[r2SCAN+rVV10] a single W adatom on Cu(110) under 1.5% of biaxial compression (remark: the adatom is metastable, as it's lower once it enters or rearranges the surface; the adatom is partly embedded, or the surface buckles under it): distance to the closest Cu atom at the energetically most favorable site = 2.43 Å, zad − z_top(clean) at the lowest-energy site = 0.71 Å, Bader charge q in the most favorable site = 0.41 e, abs(ms) of the adatom from Hirshfeld partitioning, lowest-energy adsorption site = 2.05 Bohr magnetons